bare (111)-oriented platinum surface, ordered monolayer of the alkyne C8H6 (R-C≡CH → RCC* + ½ H2, R = phenyl), Γ = 4.28 molecules nm⁻², 2/cell / rev-vdW-DF2 (remark: this kind of calculation missed its lab check; such changes were mostly too negative) / work function shift relative to the uncoated surface: -2.58 eV
clean GaN(10-10) surface, ordered monolayer of the thiol C11H22S (R-SH → RS* + H*, R = undec-10-enyl, H* on a surface anion), Γ = 2.43 molecules nm⁻², 2/cell / r2SCAN+rVV10 on rev-vdW-DF2 geometries (remark: this kind of calculation missed its lab check; such changes were mostly too negative) / ΔΦ (vacuum level shift, no band bending): -0.66 eV
4H-polytype SiC(0001) with every topmost Si atom bearing one OH, ordered monolayer of the aminosilane C15H35NSi (O-H* + R-SiMe2(NMe2) → O-SiMe2R* + HNMe2, R = undecyl), Γ = 2.44 molecules nm⁻², 1/cell / rev-vdW-DF2 (remark: this kind of calculation missed its lab check; on the hexagonally stacked one of this polytype's two terraces; such changes were mostly too negative; the uncoated slab has two close forms, which differ in work function) / ΔΦ (vacuum level shift, no band bending): -0.23 eV
bare Rh(111), ordered monolayer of the sulfonic acid C8H18O3S (R-SO3H → RSO3* + ½ H2, R = octyl), 3.22 molecules per nm², 1 per cell / r2SCAN+rVV10 on rev-vdW-DF2 geometries (remark: this kind of calculation missed its lab check; such changes were mostly too negative) / work function shift relative to the uncoated surface: -2.20 eV
bare (111)-oriented aluminum surface, ordered monolayer of the thiol C7H8S (R-SH → RS* + ½ H2, R = benzyl), Γ = 4.15 molecules nm⁻², 2/cell / rev-vdW-DF2 (remark: this kind of calculation missed its lab check; such changes were mostly too negative; a thicker slab binds a little more weakly) / work function shift relative to the uncoated surface: -0.75 eV
bare (111)-oriented palladium surface, ordered monolayer of the thiol C8H18S (R-SH → RS* + ½ H2, R = octyl), Γ = 3.81 molecules nm⁻², 1/cell / rev-vdW-DF2 (remark: this kind of calculation missed its lab check; r2SCAN+rVV10's magnetism here may be an artefact; such changes were mostly too negative) / work function shift relative to the uncoated surface: -1.61 eV
clean ZrN(100) surface, ordered monolayer of the thiol C12H26S (R-SH → RS* + ½ H2, R = dodecyl), Γ = 3.18 molecules nm⁻², 1/cell / BEEF-vdW on rev-vdW-DF2 geometries (remark: this kind of calculation missed its lab check; such changes were mostly too negative) / work function shift relative to the uncoated surface: 0.87 eV
clean Ta-terminated θ-TaN(0001), ordered monolayer of the amine C4H11N (R-NH2 → RNH2*, R = butyl), Γ = 3.84 molecules nm⁻², 2/cell / BEEF-vdW on rev-vdW-DF2 geometries (remark: this kind of calculation missed its lab check; such changes were mostly too negative) / work function shift relative to the uncoated surface: -2.54 eV
bare NiAl(110), ordered monolayer of the thiol C12H23F3S (R-SH → RS* + ½ H2, R = 12,12,12-trifluorododecyl), 4.33 molecules per nm², 1 per cell / rev-vdW-DF2 (remark: this kind of calculation missed its lab check; such changes were mostly too negative) / work function shift relative to the uncoated surface: -0.22 eV
wurtzite ZnO, clean (10-10) surface, ordered monolayer of the amine C6H7N (R-NH2 → RNH2*, R = phenyl), Γ = 2.39 molecules nm⁻², 2/cell / rev-vdW-DF2 (remark: this kind of calculation missed its lab check; such changes were mostly too negative) / ΔΦ (vacuum level shift, no band bending): -1.56 eV
bare (110)-oriented tantalum surface, ordered monolayer of C6H6O (R-OH → RO* + ½ H2, R = phenyl), Γ = 3.72 molecules nm⁻², 2/cell / r2SCAN+rVV10 on rev-vdW-DF2 geometries (remark: this kind of calculation missed its lab check; such changes were mostly too negative; a ring has leant over, and binds through its carbons) / work function shift relative to the uncoated surface: -2.05 eV
bare MgO(100), ordered monolayer of the phosphonic acid C4H11O3P (R-PO(OH)2 → RPO3H* + H*, R = butyl, H* on a surface anion), 3.25 molecules per nm², 2 per cell / rev-vdW-DF2 (remark: this kind of calculation missed its lab check; such changes were mostly too negative) / ΔΦ (vacuum level shift, no band bending): 0.99 eV